* SnCd3Te4 in I-42m, tetragonal: MS1 calculated band gap 0.79 eV
* CsNa2LaCl6 in R3, rhombohedral: PET-OMat-S (machine-learned potential) bulk modulus B0 13 GPa
* CsRb4ICl4 in Imm2, orthorhombic: r2SCAN+D3(BJ)-ATM conduction-band effective mass 0.41 m0
* Hg2Cd3S5 in R3m, rhombohedral: PET-OMat-S (machine-learned potential) (remark: without LO-TO splitting) highest optical phonon frequency at Γ 276 cm-1
* MgZnHgO3 in P2/m, monoclinic, uniaxial [001] strain of +1%: DFT (PBEsol) lowest zone-center optical phonon frequency (negative if imaginary) 64.95 cm-1
* AgNO3 in R-3c, +1.5% shear strain between [0001] and [11-20]: r2SCAN meta-GGA (remark: without LO-TO splitting) highest optical phonon frequency at Γ 1330 cm-1
* ErWO4 in Cmmm: PBEsol+SOC maximum local spin moment 2.498 μ_B, largest absolute orbital contribution to an atom's magnetic moment 3.011 μ_B
* CuHg2InTeS3 in P1, on the lattice of CuHg2GaTeS3: DFT (PBEsol) lowest zone-center optical phonon frequency (negative if imaginary) 24.83 cm-1
* BeZn3Te4 in P-4m2, tetragonal, (100) in-plane biaxial strain of +1.2%: r2SCAN meta-GGA static dielectric constant 10.2
* Au2HgSiSSe3 in Cm: PET-MAD-S 1.6 (machine-learned potential) lowest zone-center optical phonon frequency (negative if imaginary) 21.82 cm-1
* La2InCd in P4/mmm, tetragonal: r2SCAN+D4 enthalpy of formation -0.52 eV atom⁻¹
* Rb6OTe2 in P-3m1: r2SCAN meta-GGA enthalpy of formation -1.19 eV atom⁻¹